DFT results

crystal & symmetry & method & distance to the next valence band [eV] \\
\hline
C₃₀H₂₆N₄S₄ & No. 2 & r²SCAN+rVV10 & 0.05 \\
Ti₂Ni₂GaSb & No. 122 & DFT-r2SCAN & 0.00 \\